DFT results

(203̄)-oriented Y₃MgONSe₃ surface (No. 11); r²SCAN+rVV10; surface energy γ 0.91 J/m2